DFT results

According to evGW0@r2SCAN, Sc2Sr2O5 [No. 12] has a calculated direct gap E_g,dir of 5.666 eV.
At the MACE-MPA-0 (machine-learned potential) level, Zn2CuZr3 [No. 123] shows a K_0 of 103 GPa.
According to DFT-HSE06, PbAt2 [No. 186] (under uniaxial strain of +1.2% in the [11-20] direction) has a calculated bandgap of 2.12 eV.
At the DFT (LDA) level, VLiNaKS4 [No. 82] shows an average volume per atom of 22.1 Å³/atom.
According to AM05, AlInV2O8 [C2/m] has a hole eff. mass (directional harmonic avg.) of 1.957 mₑ and a ΔH_mix relative to InVO4 (Cmcm) and AlVO4 (Cmcm) of -5.124 meV/atom.
According to SOGGA11, Rh4Ti3HfAs4 [No. 215] has a polycrystalline longitudinal sound velocity of 5.406 km/s, an aggregate shear-wave velocity V_S of 2.732 km/s and a Debye temperature derived from elastic moduli of 351.2 K.
At the DFT-PBEsol level, TaRuBi [F-43m] shows an elastic stiffness c44 of 52.37 GPa, a polycrystalline Poisson's ratio ν (Hill average) of 0.350, a polycrystalline longitudinal sound velocity of 4.319 km/s, an aggregate shear-wave velocity V_S of 2.073 km/s and a Debye temperature derived from elastic moduli of 254.7 K.
According to DFT-PBEsol, SnCdK2S4 [No. 82] (under an applied pressure of 0.5 GPa) has a lowest q = 0 optical phonon frequency ν_opt (minus sign if imaginary) of 55.54 cm⁻¹, a mean high-frequency relative permittivity of 4.768, an orientationally averaged refractive index in the long-wavelength limit of 2.183 and a n_e − n_o of -0.105.
According to rVV10, PtHfS4 [No. 164] ((0001) biaxial strain, ε = -2%) has an average volume per atom of 20.6 Å³/atom.
According to DFT (LDA), In2Pb2STe4 [No. 160] (remark: doubtful: it includes the strain energy of another functional's geometry) has a formation energy from the elements of -0.29 eV atom⁻¹.
At the DFT-HSE06 level, PdFe7 [No. 166] shows a net magnetization of 2.66 μB per atom.
According to DFT-PBEsol, AsVO4 [No. 141] (remark: without LO-TO splitting) has a top zone-centre optical mode of 863 cm⁻¹.
According to PET-MAD-S 1.6 (machine-learned potential), Ti2NbWN2 [P4mm] has a K_0 of 197 GPa.
Experiment gives unstrained ZrSiO4 (body-centred tetragonal, I41/amd) a band gap of 6.5 eV (approximate). At the DFT-HSE06 level, ZrSiO4 [I41/amd] (-1% biaxial strain in the (110) plane) shows a calculated bandgap of 6.50 eV.
At the DFT-r2SCAN level, ZnGa2GeO6 [No. 146] shows an average volume per atom of 9.7 Å³/atom.
According to PBEsol+DMFT, YRhAl5 [P4/mmm] has a largest persistent d-electron local moment in the paramagnet of 0.037 μ_B, a maximum short-time (τ = 0) d-shell moment of 1.094 μ_B and a quasiparticle mass enhancement of 1.010.
According to DFT-HSE06, AlIn2As2Sb [No. 156] has a K_0 of 56 GPa.
According to GW (G0W0@r2SCAN), Sn5SiO12 [Cm] has a calculated bandgap of 3.70 eV.
At the DFT-PBEsol level, La2Ir2Ni [Immm] (remark: without LO-TO splitting) shows a top zone-centre optical mode of 240 cm⁻¹.
Experiment gives unstrained TaYO4 (phase not stated) an optical gap of 5.0 eV (luminescence excitation spectrum). At the DFT-HSE06 level, TaYO4 [No. 36] (cell parameters taken from LaTaO4) shows a calculated bandgap of 4.98 eV.
According to vdW-DF3-opt2, HfScP2 [No. 12] has a calculated bandgap of 0.00 eV.
Measurements on unstrained AlN (P63mc) find a band gap of 5.9 eV. At the DD-RSH-CAM level, AlN [No. 136] (under uniaxial strain of +3% in the [110] direction) shows a calculated bandgap of 5.84 eV.
At the evGW@r2SCAN level, Ruddlesden-Popper Ba2ZrO4 [I4/mmm] shows a calculated direct gap E_g,dir of 5.456 eV.
According to DFT-PBEsol, MgPb3Se2Te2 [No. 160] (cell parameters taken from Pb3CdSe2Te2) has a lowest q = 0 optical phonon frequency ν_opt (minus sign if imaginary) of 38.69 cm⁻¹.
At the SevenNet-l3i5 (machine-learned potential) level, CuRb2KO2 [No. 139] shows a K_0 of 30 GPa.
At the DFT-r2SCAN level, YScIn2N4 [P4mm] (-1% uniaxial strain along [001]) shows an average volume per atom of 12.9 Å³/atom.
According to DFT-PBEsol, PtRuSc2 [No. 123] has a lowest q = 0 optical phonon frequency ν_opt (minus sign if imaginary) of 126.0 cm⁻¹.
At the DFT-HSE06 level, AlIn4AgSe8 [No. 111] shows a formation energy from the elements of -0.68 eV atom⁻¹.
According to DFT-r2SCAN, MgCd3S2Te2 [P3m1] (remark: without LO-TO splitting) has a top zone-centre optical mode of 362 cm⁻¹.
According to mBEEF, BaAs2InS4 [No. 23] has a DOS within ~0.2 eV of E_F of 0.212 states/eV per atom.
At the PET-OMAD-S (machine-learned potential) level, SnLiAs [No. 166] ((10-10) biaxial strain, ε = -2%) (remark: without LO-TO splitting) shows a top zone-centre optical mode of 353 cm⁻¹.
At the SevenNet-0 (machine-learned potential) level, Sr3Sc2O6 [I4/mmm] shows an elastic stiffness c44 of 46.80 GPa, a polycrystalline Poisson's ratio ν (Hill average) of 0.301, a polycrystalline longitudinal sound velocity of 6.153 km/s, an aggregate shear-wave velocity V_S of 3.281 km/s and a Debye temperature derived from elastic moduli of 437.9 K.